bare Pt(111) surface, surface Pt atom (bonded to 9 Pt, and to N of the adsorbate; 0.4 Å above the adsorbate-free surface's top heavy atom; one of 3 alike) beside intact adsorbed HfCp(NMe2)3, coverage 0.94 per nm²
functional: r2SCAN on r2SCAN+rVV10 geometries
Bader atomic charge q(Pt) in the electronic ground state: 0.03 e
Bader charge on Pt in the core-hole state, including the charge of the hole: 0.07 e

vanadium nitride [P-6m2], Pt diffusion by exchange with a vacancy, on N's site, paired with a vacancy of N
functional: r²SCAN
platinum Bader net charge in the minimum-energy state: -1.17 e
local magnetic moment on Pt in the most stable configuration: 0 μB
defect relaxation volume in the ground state: 17.3 Å^3
shortest Pt-V distance in the lowest-energy state: 2.20 Å

Ti2AlN [P6_3/mmc], Pt at an interstitial site
functional: r²SCAN
Pt Bader charge: -3.61 e
Pt site moment, m(Pt): 0 μB
trace of the relaxation volume tensor: 15.7 Å^3
minimum Pt-Al distance: 2.27 Å
minimum Pt-Ti distance: 2.81 Å

trimolybdenum silicide [Pm-3n], substitutional Pt impurity at the Mo site
functional: r²SCAN
Pt Bader charge: -1.13 e
Pt site moment, m(Pt): 0 μB
trace of the relaxation volume tensor: 1.2 Å^3
minimum Pt-Mo distance: 2.53 Å
minimum Pt-Si distance: 2.73 Å

platinum interstitial in amorphous Al2O3, charge +3, mean over cells' lowest sites
functional: r²SCAN
remark: a learned potential made the glass
q_Bader(Pt): 1.17 e
N↑ − N↓: 1 μB

diniobium nitride [P-31m], Pt at an interstitial site
functional: r²SCAN
Pt Bader charge: -1.19 e
Pt site moment, m(Pt): 0 μB
trace of the relaxation volume tensor: 18.3 Å^3
minimum Pt-Nb distance: 2.45 Å
minimum Pt-N distance: 2.66 Å

titanium monosilicide [Pnma], Pt diffusing interstitially, axes b < c < a
functional: r²SCAN
platinum Bader net charge in the minimum-energy state: -2.34 e
local magnetic moment on Pt in the most stable configuration: 0 μB
defect relaxation volume in the ground state: 23.8 Å^3
shortest Pt-Si distance in the lowest-energy state: 2.25 Å
shortest Pt-Ti distance in the lowest-energy state: 2.65 Å

Ni3Si [Pm-3m], added Pt atom, having taken the site of one Ni, which it pushed off
functional: r²SCAN
Pt Bader charge: -0.84 e
Pt site moment, m(Pt): 0.02 μB
trace of the relaxation volume tensor: 24.3 Å^3
minimum Pt-Ni distance: 2.55 Å
minimum Pt-Si distance: 2.55 Å

ditungsten carbide [P-31m], Pt diffusion by exchange with a vacancy, on W's site, paired with a vacancy of W
functional: r²SCAN
QB(Pt, TS) from Bader charge analysis: -0.46 e
Pt magnetic moment at the saddle point: 0 μB
relaxation volume ΔV_rel at the transition state: 1.2 Å^3
nearest platinum-carbon distance at the transition state: 2.02 Å

platinum interstitial in amorphous InGaZnO4, charge +4, mean over cells' lowest sites
functional: r²SCAN
remark: a learned potential made the glass
q_Bader(Pt): 1.54 e
N↑ − N↓: 0.0 μB

platinum interstitial in amorphous HfO2, charge +3, mean over cells' lowest sites
functional: r²SCAN
remark: a learned potential made the glass
q_Bader(Pt): 1.08 e
N↑ − N↓: 1 μB